Simulation summary

Si5Ge11 (Pm, #6) by r²SCAN -> ΔE_f 0.0 eV/atom
BiSbSeTe2 (R3m, #160), freestanding sheet, 2L by DFT-LDA -> cleaving energy 0.4 J m⁻²
Rh (Fm-3m), (311) surface, 6.8 Å film by r2SCAN+rVV10 (remark: doubtful: it includes the strain energy of another functional's geometry) -> specific surface energy 3.0 J m⁻²
YIn3N4 (R-3m) by PET-OMAD-S+D3(BJ) (machine-learned potential) -> atomic volume 13 Å^3/atom
zinc blende gallium phosphide(110) slab, 11.7 Å thick film by GGA-PBE -> avg. NN distance r_NN 2.362 Å, film thickness (nucleus to nucleus) 10.16 Å, minimum nearest-neighbour distance 2.343 Å
Ga5P2As3 (Imm2, #44) by r²SCAN -> directionally averaged hole effective mass (harmonic mean) 0.181 m_e
C15 HfNi2 (Fd-3m) by GGA-PBEsol -> average DOS within approximately ±0.4 eV of the Fermi level 0.743 states/eV per atom
theta-Al2Cu(101) slab (I4/mcm, #140), 5.7 Å thick film by GGA-PBE -> average DOS within approximately ±0.2 eV of the Fermi level 0.328 states/eV per atom
InGaSb2(11-20) slab (P3m1, #156), 8.9 Å thick film by GGA-PBEsol -> ionization energy 4.8 eV
LuS (P63/mmc), (10-10) surface, 15.7 Å film by BLYP (remark: doubtful: it includes the strain energy of another functional's geometry) -> specific surface energy 0.6 J m⁻²
CsKSiF6 (F-43m, #216) by SevenNet-l3i5 (machine-learned potential) -> G_H 4.89 GPa, VRH-averaged elastic modulus E 13.26 GPa, ω_max(Γ) of the simulation cell 696.0 1/cm, mixing enthalpy with respect to Fm-3m Cs2SiF6 and Fm-3m K2SiF6 16.67 meV atom⁻¹, Poisson's ratio ν_H in the Hill approximation 0.357, polycrystalline longitudinal sound velocity 2.645 km/s
W2MoSi6 (C222, #21) by SevenNet-0 (machine-learned potential) (remark: without LO-TO splitting) -> highest optical phonon frequency at Γ 326 1/cm
delta-tungsten mononitride(11-20) slab (P-6m2, #187), 5.7 Å thick film by r²SCAN -> average DOS within approximately ±0.2 eV of the Fermi level 0.237 states/eV per atom
NbMoSe3Te (P3m1, #156), neutral Mo(Se) defect (site 2 of 3), +0.8% biaxial strain in the (0001) plane of the ordered structure, 24-atom supercell by DFT-LDA -> average DOS within approximately ±0.4 eV of the Fermi level 0.306 states/eV per atom
sapphire (alumina), (0001) surface, 6.6 Å thick film by GGA-PBEsol (remark: doubtful: it includes the strain energy of another functional's geometry) -> specific surface energy 1.9 J m⁻²; vs lab value: Al2O3 (R-3c): mean surface energy 1 J/m² (from equilibrium with liquid nickel, sessile drop)
NbSiAs (P4/nmm, #129), Bi(As) defect, substitution level 1/8 by GGA-PBEsol -> substitutional energy 1.7 eV